Computed values

DFT-LDA gives Cd2SnPbAs4 (I-42m) a formation energy per atom of -0.02 eV atom⁻¹.

BEEF-vdW predicts that PdNiGa intermetallic (P4/nmm) has a formation energy per atom of -0.44 eV atom⁻¹.

r²SCAN+rVV10 predicts that Ta3Nb3Ir2 (R32) (remark: doubtful: it includes the strain energy of another functional's geometry) has a formation energy per atom of -0.52 eV atom⁻¹.

r²SCAN predicts that SrCuIn3 intermetallic (I4mm) has a formation energy per atom of -0.39 eV atom⁻¹.

GGA-PBEsol gives Sr2Cu3Sn intermetallic (R-3m) a formation energy per atom of -0.12 eV atom⁻¹.

r²SCAN+rVV10 predicts that Zr2TiS5Se (Cm) has a formation energy per atom of -1.72 eV atom⁻¹.

MACE-MPA-0 (machine-learned potential) gives Ca3Al intermetallic (P-6m2) a formation energy per atom of 0.03 eV atom⁻¹.

DFT-LDA predicts that ordered In0.2Al0.8N (I-4) has a formation energy per atom of -1.39 eV atom⁻¹.

DFT-LDA predicts that Al2BiSbO8 (Cmmm) has a formation energy per atom of -2.26 eV atom⁻¹.

GGA-PBEsol predicts that Pt2IrAg intermetallic (Pmmm) has a formation energy per atom of 0.14 eV atom⁻¹.

AM05 predicts that Ta2Nb3VAsP5 (Cm) (remark: doubtful: it includes the strain energy of another functional's geometry) has a formation energy per atom of -0.95 eV atom⁻¹.

GGA-PBEsol gives ScZrIr2 intermetallic (Fm-3m) a formation energy per atom of -0.90 eV atom⁻¹.

GGA-PBEsol predicts that AgCu2 intermetallic (Immm) has a formation energy per atom of 0.09 eV atom⁻¹.

HSE predicts that K3PS3 (R3m) has a formation energy per atom of -1.00 eV atom⁻¹.

GGA-PBEsol predicts that cesium magnesium antimonide (CsMgSb) (P4/nmm) has a formation energy per atom of -0.62 eV atom⁻¹.

r²SCAN predicts that AgAlSiTe4 (I-4) has a formation energy per atom of -0.29 eV atom⁻¹.

PET-OMat-S (machine-learned potential) gives cesium zinc antimonide (CsZnSb) (F-43m) a formation energy per atom of 0.08 eV atom⁻¹.

GGA-PBEsol gives MgAl2GeN4 (I-42m) a formation energy per atom of -1.04 eV atom⁻¹.

vdW-DF3-opt2 predicts that KBiSTe (R3m) (remark: doubtful: it includes the strain energy of another functional's geometry) has a formation energy per atom of -0.77 eV atom⁻¹.

GGA-PBEsol predicts that TiNi3Li2 intermetallic (P4/mmm) has a formation energy per atom of -0.10 eV atom⁻¹.

MACE-MPA-0+D3(BJ) (machine-learned potential) gives ringwoodite (Mg2SiO4) a formation energy per atom of -3.00 eV atom⁻¹. When it is measured, the formation enthalpy is -2133.2 kJ/mol (γ (spinel), 298 K, assessed from calorimetry and phase equilibria).

LAK predicts that zirconium copper silicide (ZrCu2Si2) (I4/mmm) (remark: doubtful: it includes the strain energy of another functional's geometry) has a formation energy per atom of -0.43 eV atom⁻¹.

optB86b-vdW gives Hf4AuGeC2 (P-6m2) a formation energy per atom of -0.85 eV atom⁻¹.

GGA-PBEsol gives Cs6B2AsP3 (P1) a formation energy per atom of -0.40 eV atom⁻¹.